Simulation summary

According to PBE0-D3(BJ)//ωB97X-D3(BJ), In(CH$_{3}$)$_{3}$ + SiH$_{4}$ → In(SiH$_{3}$)(CH$_{3}$)$_{2}$ + CH$_{4}$ (silylation, gas phase) (remark: not checked against measurements) has a reaction enthalpy at 298 K of -57.0 kJ/mol.

According to ωB97M-V//ωB97X-D3(BJ), the gas-phase ligand exchange WF6 + Al(N(CH3)2)3 → W(N(CH3)2)F5 + Al(N(CH3)2)2F (remark: not checked against measurements) has a reaction enthalpy at 298 K of -83.1 kJ/mol, a Gibbs energy of reaction at 100 °C and 1 bar of -98.5 kJ/mol, a Gibbs energy of reaction at 200 °C and 1 bar of -102.1 kJ/mol, a Gibbs energy of reaction at 300 °C and 1 bar of -105.7 kJ/mol and a Gibbs energy of reaction at 400 °C and 1 bar of -109.1 kJ/mol.

At the ωB97M-V//ωB97X-D3(BJ) level, the gas-phase protolysis Si(CH3)3(N(CH3)2) + CH3OH → Si(CH3)3(OCH3) + HN(CH3)2 shows a reaction enthalpy at 298 K of -50.1 kJ/mol, a Gibbs energy of reaction at 100 °C and 1 bar of -52.4 kJ/mol, a Gibbs energy of reaction at 200 °C and 1 bar of -53.0 kJ/mol, a Gibbs energy of reaction at 300 °C and 1 bar of -53.5 kJ/mol and a Gibbs energy of reaction at 400 °C and 1 bar of -53.9 kJ/mol.

At the ωB97M(2)//PBE0-D3(BJ) level, the gas-phase reaction SeBr2 + H2O → SeBr(OH) + HBr (remark: not checked against measurements) shows a reaction enthalpy at 298 K of 59.2 kJ/mol.

At the ωB97M(2)//PBE0-D3(BJ) level, the gas-phase reaction La(OtBu)3 + H2O → La(OH)(OtBu)2 + tBuOH (remark: not checked against measurements) shows a reaction enthalpy at 298 K of 11.2 kJ/mol.

At the PBE0-D3(BJ)//ωB97X-D3(BJ) level, the gas-phase silylation Ir(MeCp)(cod) + SiH4 → Ir(SiH3)(cod) + MeCpH (MeCpH: 1-methylcyclopentadiene, cod: 1,5-cyclooctadiene) (remark: not checked against measurements) shows a reaction enthalpy at 298 K of 193.0 kJ/mol.

At the PBE0-D3(BJ) level, the gas-phase reaction TeHPh → Te + C6H6 (remark: not checked against measurements; spin-orbit coupling is treated only roughly) shows a reaction enthalpy at 298 K of 75.0 kJ/mol and a reaction entropy at 298 K and 1 bar of 93 J/(mol K).

At the ωB97M(2)//PBE0-D3(BJ) level, the gas-phase reaction TaF4(NEtMe) → TaF4(NHMe) + C2H4 (remark: not checked against measurements) shows a reaction enthalpy at 298 K of 80.5 kJ/mol.

According to r2SCAN-D4//PBE0-D3(BJ), the gas-phase reaction SiH3(vinyl) → SiH2 + C2H4 (remark: not checked against measurements) has a reaction enthalpy at 298 K of 247.2 kJ/mol.

According to ωB97M-V//ωB97X-D3(BJ), the insertion reaction CuCl + SiH$_{2}$ → Cu(SiH$_{2}$Cl) in the gas phase (remark: this method missed its lab check on transition metals' reaction enthalpies) has a reaction enthalpy at 298 K of -246.3 kJ/mol, a Gibbs energy of reaction at 100 °C and 1 bar of -194.9 kJ/mol, a Gibbs energy of reaction at 200 °C and 1 bar of -181.0 kJ/mol, a Gibbs energy of reaction at 300 °C and 1 bar of -167.1 kJ/mol and a Gibbs energy of reaction at 400 °C and 1 bar of -153.3 kJ/mol.

According to RPBE//PBE0-D3(BJ), the gas-phase reaction BH2OCH(CH2N(CH3)2)(CH3) → CH3N(CH3)CH2CHCH2 + BH2OH (remark: not checked against measurements) has a reaction enthalpy at 298 K of 56.9 kJ/mol.

At the PBE0-D3(BJ) level, the gas-phase reaction BH2(NHMe) → BH3 + HN=CH2 (remark: not checked against measurements) shows a reaction enthalpy at 298 K of 284.8 kJ/mol and a reaction entropy at 298 K and 1 bar of 147 J/(mol K).